First-principles data

| formula | space group | case | theory | remark | result |
|---|---|---|---|---|---|
| MoCrC(112̄0) | P3m1, no. 156 | 4.4 Å film | HSE06 | - | near-Fermi-level density of states (DOS, window half-width ≈ 0.2 eV) 0.521 states/eV per atom |
| CrB-type YGe(110) | Cmcm, no. 63 | 3.9 Å film | r2SCAN+D3(BJ) | - | near-Fermi-level density of states (DOS, window half-width ≈ 0.2 eV) 1.099 states/eV per atom |
| LaNi2Ga | P63/mmc | (10-10) surface, 7.2 Å film | r2SCAN+rVV10 | doubtful | near-Fermi-level density of states (DOS, window half-width ≈ 0.2 eV) 0.618 states/eV per atom |
| Ti₂SbTe₂ | R3̄m, no. 166 | nanosheet, 2 layers | HSE06+D3(BJ) | - | near-Fermi-level density of states (DOS, window half-width ≈ 0.2 eV) 0.428 states/eV per atom |
| TaPtCuZn | F4̄3m, no. 216 | - | r2SCAN+D3(BJ)-ATM+SOC | - | near-Fermi-level density of states (DOS, window half-width ≈ 0.2 eV) 0.294 states/eV per atom; Fermi-surface average of vF 2.876 10⁵ m/s |
| LaAg₂Zn | - | (112̄0) slab, about 11 Å thick (on the ordered crystal's own axes) | HSE06 | - | near-Fermi-level density of states (DOS, window half-width ≈ 0.2 eV) 0.656 states/eV per atom |
| Ga₄N₂PAs | Cm, no. 8 | - | r2SCAN-L | - | near-Fermi-level density of states (DOS, window half-width ≈ 0.2 eV) 0.096 states/eV per atom |
| LaAgCu | - | (110) film, about 8 Å thick (on the ordered crystal's own axes), with Sc for the outermost La | r2SCAN | - | near-Fermi-level density of states (DOS, window half-width ≈ 0.2 eV) 0.712 states/eV per atom |
| SrCo₂Sb₂(101) | I4/mmm, no. 139 | 12.0 Å film | PBEsol | - | near-Fermi-level density of states (DOS, window half-width ≈ 0.2 eV) 0.826 states/eV per atom; spin polarization around the Fermi energy -4.00 %; maximum local spin moment 0.643 μB |
| Mg2Ni4C | I41/amd | (001) surface, 11.2 Å film | r2SCAN | - | near-Fermi-level density of states (DOS, window half-width ≈ 0.2 eV) 0.703 states/eV per atom |
| PdAuSb2 | - | (10-10) film, about 15 Å thick, with As for the outermost Sb | r2SCAN | - | near-Fermi-level density of states (DOS, window half-width ≈ 0.2 eV) 0.440 states/eV per atom |
| Sc₂RuIr(110) | Fm3̄m, no. 225 | 4.5 Å film | r2SCAN+SOC | - | near-Fermi-level density of states (DOS, window half-width ≈ 0.2 eV) 1.113 states/eV per atom |
| UNI | P4/nmm, no. 129 | nanosheet, 2 layers | MS1 | doubtful | near-Fermi-level density of states (DOS, window half-width ≈ 0.2 eV) 0.964 states/eV per atom; spin polarization around the Fermi energy 100 % |
| TaFe₄Al₃(110) | P4/mmm, no. 123 | 6.2 Å film | PBEsol | - | near-Fermi-level density of states (DOS, window half-width ≈ 0.2 eV) 1.078 states/eV per atom; spin polarization around the Fermi energy -58.87 %; maximum local spin moment 1.911 μB |
| GaAl₅(112̄0) | P6̄m2, no. 187 | 7.1 Å film | PBEsol | doubtful | near-Fermi-level density of states (DOS, window half-width ≈ 0.2 eV) 0.569 states/eV per atom |
| chromium aluminium carbide (Cr₂AlC) | R3m, no. 160 | - | HISS | - | near-Fermi-level density of states (DOS, window half-width ≈ 0.2 eV) 0.259 states/eV per atom; Fermi-surface average of vF 4.493 10⁵ m/s |